formula	space group	method	result
Sr2Pt4Ga3Sn intermetallic	P-4m2, No. 115	r2SCAN meta-GGA	electrons per atom (filled shells, Sn 5s) 1.4; band centre from the Fermi level (filled shells, Sn 5s) -7.79 eV; electrons per atom (filled shells, Sn 5p) 2.8; band centre from the Fermi level (filled shells, Sn 5p) -3.48 eV
Ca3Pd8Au intermetallic	R3m, No. 160	r2SCAN meta-GGA	electrons per atom (filled shells, Pd 4d) 9.5; band centre from the Fermi level (filled shells, Pd 4d) -2.63 eV; electrons per atom (filled shells, Au 5d) 9.8; band centre from the Fermi level (filled shells, Au 5d) -3.76 eV
Ce2Rh2Ga intermetallic	P-1, No. 2	r2SCAN meta-GGA	electrons per atom (filled shells, Ga 4s) 1.1; band centre from the Fermi level (filled shells, Ga 4s) -6.84 eV; electrons per atom (filled shells, Ga 4p) 2.0; band centre from the Fermi level (filled shells, Ga 4p) -2.50 eV
YPd2Sn intermetallic	P21/m, No. 11	r2SCAN meta-GGA	electrons per atom (filled shells, Sn 5p) 2.9; band centre from the Fermi level (filled shells, Sn 5p) -3.06 eV
cesium iron indium hydride CsFeInH6	P312, No. 149	r2SCAN meta-GGA	electrons per atom (filled shells, Cs 5p) 5.9; band centre from the valence band top (filled shells, Cs 5p) -9.45 eV; electrons per atom (filled shells, Fe 3d) 7.2; band centre from the valence band top (filled shells, Fe 3d) -0.90 eV; electrons per atom (filled shells, In 5s) 1.0; band centre from the valence band top (filled shells, In 5s) -6.00 eV
strontium americium tantalum oxide Sr2AmTaO6	P21/c, No. 14	r2SCAN meta-GGA	electrons per atom (filled shells, O 2p) 5.0; band centre from the valence band top (filled shells, O 2p) -4.11 eV
rubidium lithium gallium fluoride Rb3Li2GaF9	P-3m1, No. 164	r2SCAN meta-GGA	electrons per atom (filled shells, Rb 4p) 5.9; band centre from the Fermi level (filled shells, Rb 4p) -6.41 eV; electrons per atom (filled shells, Ga 4s) 0.4; band centre from the Fermi level (filled shells, Ga 4s) -4.82 eV; electrons per atom (filled shells, Ga 4p) 0.6; band centre from the Fermi level (filled shells, Ga 4p) -3.03 eV
hafnium zirconium cobalt silicide Hf2ZrCo4Si4	Immm, No. 71	r2SCAN meta-GGA	electrons per atom (filled shells, Si 3p) 3.0; band centre from the Fermi level (filled shells, Si 3p) -3.76 eV